Calculated properties

According to HSE06, an N vacancy near the interface of Al2O3 on GaN(0001) (1.5 Å into the GaN from interface 1, the Ga face, (0001), of GaN against Al2O3, at a site bonded to 4 Ga) (remark: one site in one model; a metastable level; the defect moves or rebonds away from this site; includes a wider rearrangement of the stack; not converged with the cell's size; this method missed its lab check; includes rebonding) has a trap energy E_T − E_v in GaN band-edge reference, vertical transition +2 → +3 of 0.18 eV, a structural relaxation energy after vertical charging, q = +2 to q = +3 of 1.87 eV and a ΔQ (+3/+2) of 11.5 amu^½ Å. At the HSE06 level, an N vacancy near the interface of SiO2 on GaN(1-100) (1.8 Å into the GaN from interface 2, at a site bonded to 4 Ga) (remark: one site in one model; one charge is only metastable; the defect moves or rebonds away from this site; this method missed its lab check; includes rebonding) shows a trap energy E_T − E_v in GaN band-edge reference, vertical transition 0 → +1 of 1.96 eV, a structural relaxation energy after vertical charging, q = 0 to q = +1 of 2.20 eV and a ΔQ (+1/0) of 13.5 amu^½ Å.